First-principles data

ordered PbMo<sub>0.5</sub>W<sub>0.5</sub>O<sub>4</sub> (space group I-4, no. 82) | PET-MAD-S 1.6 (machine-learned potential) | volume: 14.9 Å3/atom